Computed values

the formation of RuCl(CO)₃ and SiH₃Cl from RuCl₂(CO)₃ and SiH₃ via gas-phase abstraction was studied in ωB97X-D3(BJ), where its partial atomic charge (Hirshfeld) on Ru in product 1 equals 0.29 e, its length of the newly formed Si–Cl bond in the second product equals 2.05 Å, its Mayer bond order between the newly bonded Si and Cl atoms in the second product equals 1.13 and its Hirshfeld partial charge q(Si) in the second product equals 0.34 e.
Within ωB97X-D3(BJ), the gas-phase abstraction Ru(dmbd)(CO)3 + Cl → Ru(CH3C(CH2)C(CH2)CH2)(CO)3 + HCl (dmbd: 2,3-dimethylbutadiene) is found to have a partial atomic charge (Hirshfeld) on Ru in product 1 of 0.29 e, a length of the newly formed Cl–H bond in the second product of 1.28 Å, a Mayer bond order between the newly bonded Cl and H atoms in the second product of 0.99 and a Hirshfeld partial charge q(Cl) in the second product of -0.13 e.
the gas-phase abstraction Ru(CH2CHCHCH2)(PhEt) + Cl → Ru(cyclo[C(CHCH3)CHCHCHCHCH])(CH2CHCHCH2) + HCl (PhEt: ethylbenzene) was studied in ωB97X-D3(BJ), where its partial atomic charge (Hirshfeld) on Ru in product 1 equals 0.33 e, its length of the newly formed Cl–H bond in the second product equals 1.28 Å, its Mayer bond order between the newly bonded Cl and H atoms in the second product equals 0.99 and its Hirshfeld partial charge q(Cl) in the second product equals -0.13 e.
the gas-phase abstraction Ru(CH3)Cp(CO)2 + OH → Ru(CH2)Cp(CO)2 + H2O was studied in ωB97X-D3(BJ), where its partial atomic charge (Hirshfeld) on Ru in product 1 equals 0.33 e, its length of the newly formed O–H bond in the second product equals 0.96 Å, its Mayer bond order between the newly bonded O and H atoms in the second product equals 1.00 and its Hirshfeld partial charge q(O) in the second product equals -0.33 e.